Calculated properties

| Formula | Symmetry | Case | Method | Remark | Magnetization M [μB/atom] |
|---|---|---|---|---|---|
| CrIr<sub>5</sub> | Cmmm | ferromagnetic alignment | PBEsol+SOC | - | 0.14 |
| Cr<sub>2</sub>NiAu | P4/mmm | - | WC | - | 0.00 |
| Ru<sub>11</sub>Si<sub>5</sub> | Pm-3m | - | MS-PBEl | - | 0.18 |
| FeCoAl<sub>2</sub> | I4<sub>1</sub>/amd | - | BEEF-vdW | - | 0.11 |
| K<sub>2</sub>TaRuO<sub>6</sub> | Fm-3m | - | HSE06 | not the ground state | 0.30 |
| FePtSe | P-3m1 | keeping the FeNiSe lattice | HSE06+D3(BJ) | - | 1.13 |
| NiTiSb<sub>2</sub>O<sub>8</sub> | Cmmm | - | LDA | - | 0.17 |
| Gd<sub>3</sub>O<sub>2</sub>F<sub>4</sub> | I4/mmm | - | r²SCAN | - | 2.41 |